First-principles data

formula	symmetry	system	method	remark	net spin magnetic moment per cell [μ_B]	maximum site-projected spin moment [μ_B]
orthorhombic La$_{2}$CN$_{3}$Cl	No. 65	Se$_\text{Cl}$ defect, 1 out of 4	N12	doubtful	1	0.209